Simulation summary

formula & space group & system & experimental value & method & E$_f$ [eV per atom] \\
\hline
Cu4TiS4 & R3m & no spin & - & r²SCAN+rVV10 & -0.70 \\
tetragonal KPbI$_3$F$_2$ & I4mm, No. 107 & - & - & DFT-r2SCAN & -1.58 \\
triclinic CaMn$_6$O$_{12}$ & P-1, No. 2 & - & - & r²SCAN+U & -2.04 \\
rhombohedral CsClO$_3$ & R3m, No. 160 & - & formation enthalpy -395.8 kJ/mol, or -0.8204 eV/atom (single crystal, 298 K) & DFT-HSE06 & -0.70 \\
cubic SBr$_3$ & Pm-3m, No. 221 & - & - & r²SCAN+D4 & 0.23 \\
rhombohedral Li$_8$Ga$_3$ & R-3m, No. 166 & - & - & DFT-PBE & -0.24 \\
cubic BeAl$_2$S$_4$ & Fd-3m, No. 227 & - & - & HSEsol & -1.24 \\
Tl(PF6)Ar2 & Fm-3m & - & - & DFT-r2SCAN & -2.15 \\